compound & symmetry & method & computed energy band gap [eV] \\
\hline
InAl$_2$N$_3$ & Cmc2$_1$ & hybrid DFT (HSE06) & 3.54 \\
Ta$_2$Te$_2$O$_{11}$ & C2/c & hybrid DFT (HSE06) & 2.96 \\
SrV$_3$O$_9$ & C222$_1$ & hybrid DFT (HSE06) & 1.55 \\
rhombohedral perovskite potassium metaniobate & - & hybrid DFT (HSE06) & 3.67 \\
Y$_4$GaS$_3$ & I4/mmm & r2SCAN+rVV10 & 0.00 \\
Ti$_2$MoB$_6$ & P6/mmm & DFT (r2SCAN) & 0.00 \\
Ba$_4$IrO$_7$ & C2 & hybrid DFT (HSE06) & 2.01 \\
Mn$_5$Sc$_3$Ti$_4$O$_{16}$ & P2 & DFT (r2SCAN) & 0.30 \\
KCuZnTiS4 & Ama2 & hybrid DFT (HSE06) & 2.87 \\
RhSiSe & P21/c & DFT (r2SCAN) & 0.73 \\
Ti9Si5Te2 & P21/c & DFT (r2SCAN) & 0.00 \\
CrZr6Cl12 & R-3 & hybrid DFT (HSE06) & 1.88 \\